DFT results

PtSn$_2$TiSe$_8$ in P2/m, no. 10 by HSE06+D3 -> density 6.241 g/cm3, mean nearest-neighbour distance 2.557 Å, cell length a 6.167 Å, unit-cell edge length b 7.397 Å, c-axis lattice parameter 6.486 Å, lattice parameter β (conventional cell) 90.01 degrees
Ge6PbSe8 in R-3 by rev-vdW-DF2 -> volume per atom 26 Å^3/atom
NiCoV$_2$Si$_2$ in P$\bar{4}$m2, no. 115 by GGA-PBEsol -> cell length a 3.817 Å, c-axis lattice parameter 5.401 Å, density 5.818 g/cm3, mean nearest-neighbour distance 2.321 Å, smallest first-neighbour distance of cobalt 2.311 Å, longest Co–neighbour distance in the first coordination sphere 2.346 Å
scandium digermanide (ScGe$_2$) in Cmcm, no. 63, shear strain of +1.12% between the [100] and [001] directions by DFT-LDA -> DOS within ~0.2 eV of E$_F$ 0.371 states/eV per atom, ΔE vs. the undeformed cell 0.692 meV/atom, shear stress component 1.132 GPa
Al$_2$InC in P6$_3$/mmc, no. 194 by GGA-PBEsol -> DOS within ~0.2 eV of E$_F$ 0.134 states/eV per atom
Zn$_2$Sn$_4$S$_3$Se$_3$ in C2/m, no. 12, under 4.5 GPa pressure by GGA-PBEsol -> volume per atom 21 Å^3/atom
NiMo$_4$Cr in P3m1, no. 156 by GGA-PBEsol -> DOS within ~0.2 eV of E$_F$ 1.182 states/eV per atom, electron spin polarization in an energy window around E$_F$ -1.33 %
WC-type niobium nitride in P$\bar{6}$m2, no. 187, shear strain of +3% between the [0001] and [11$\bar{2}$0] directions by r2SCAN meta-GGA -> DOS within ~0.2 eV of E$_F$ 0.092 states/eV per atom, ΔE vs. the undeformed cell 6.948 meV/atom, shear stress component 6.790 GPa
C$_4$H$_5$Cl$_3$O$_3$ in P$\bar{1}$, no. 2, under 6 GPa pressure by PBEsol+D3(BJ) -> hole effective mass (harmonic mean over directions) 3.175 mₑ
CsBe4As3 in P4/mmm by r2SCAN+SOC -> average electron effective mass 0.36 mₑ
Ti$_2$FeSi$_2$ in P4/mbm, no. 127, +1% biaxial strain parallel to (100) by PET-OMat-S (machine-learned potential) -> ΔE vs. the undeformed cell 2.096 meV/atom, half-trace of the in-plane stress tensor (compression negative) 2.325 GPa
Zr4Co3NiSi4 in Pm, +2.25% shear strain between [010] and [001] by OFR2 -> DOS within ~0.4 eV of E$_F$ 0.686 states/eV per atom
AgSb$_2$Br$_{12}$ in P$\bar{1}$, no. 2, +2.4% biaxial strain parallel to (001) by HSE06+D3(BJ) -> DOS within ~0.4 eV of E$_F$ 0.209 states/eV per atom
RuCu3Al8 in C222, +3.6% biaxial strain in the (010) plane by r2SCAN meta-GGA -> longest Cu–neighbour distance in the first coordination sphere 2.669 Å, strain component in the direction normal to (010) -3.680 %
wurtzite-stannite MnCu$_2$SiSe$_4$ by MACE-MPA-0 (machine-learned potential) -> formation energy per atom -0.4 eV/atom
SnCd$_2$Ag$_4$GeS$_8$ in Pm, no. 6, under 4.5 GPa pressure by r2SCAN meta-GGA -> cell length a 6.604 Å, unit-cell edge length b 7.670 Å, c-axis lattice parameter 7.004 Å, density 5.168 g/cm3, mean nearest-neighbour distance 2.356 Å, smallest first-neighbour distance of silver 2.436 Å